Within DFT-r2SCAN, ZrTaC2 in P4/mmm is found to have an electronic density of states near the Fermi level (within about 0.2 eV) of 0.269 states/eV per atom, an average v_F of 7.950 10⁵ m/s, a G_Hill of 209.9 GPa, a Hill Young's modulus E_H of 504.7 GPa, an elastic constant C11 of 541.2 GPa and an elastic constant C12 of 174.4 GPa.
Hg3SSe2 in P-3m1 was studied in r²SCAN+D4 (remark: doubtful), where its electronic density of states near the Fermi level (within about 0.2 eV) equals 0.437 states/eV per atom.
Li3Ag5 in P3m1 was studied in rSCAN, where its electronic density of states near the Fermi level (within about 0.2 eV) equals 0.311 states/eV per atom.
Within DFT-PBEsol, rock-salt zirconium monosulfide in Fm-3m (remark: doubtful) is found to have an electronic density of states near the Fermi level (within about 0.2 eV) of 0.675 states/eV per atom and an average v_F of 8.029 10⁵ m/s.
Within DFT-PBE, Li2PdIn in F-43m (in the unit cell of Li2PdAl) is found to have an electronic density of states near the Fermi level (within about 0.2 eV) of 0.329 states/eV per atom and an average v_F of 9.678 10⁵ m/s.
Within DFT-PBE, Co2NiGe2Si in P3m1 is found to have an electronic density of states near the Fermi level (within about 0.2 eV) of 0.550 states/eV per atom.
Within DFT-PBEsol, GaB2N2Sb in P3m1 is found to have an electronic density of states near the Fermi level (within about 0.2 eV) of 0.162 states/eV per atom.
CoNi2GeAl2 in P4mm (+2.4% [110] uniaxial strain) was studied in WC, where its electronic density of states near the Fermi level (within about 0.2 eV) equals 0.541 states/eV per atom, its DOS spin polarization near E_F equals -12.71 % and its highest spin moment of any atom equals 0.626 Bohr magnetons.
PtPdGe in P-62m was studied in MS2, where its electronic density of states near the Fermi level (within about 0.2 eV) equals 0.222 states/eV per atom.
AlCu3 in Pmm2 (on the lattice of NiCu3) was studied in rSCAN, where its electronic density of states near the Fermi level (within about 0.2 eV) equals 0.279 states/eV per atom.
Within DFT-PBEsol, CeZrNi4 in F-43m (+1% [111] uniaxial strain) is found to have an electronic density of states near the Fermi level (within about 0.2 eV) of 1.494 states/eV per atom, an energy difference ΔE with respect to the unstrained lattice of 0.768 meV/atom and a uniaxial stress (tension positive) of 1.842 GPa.
Within LAK, ZrW2HfSi4 in Pmm2 (external pressure of 4 GPa) is found to have an electronic density of states near the Fermi level (within about 0.2 eV) of 0.341 states/eV per atom.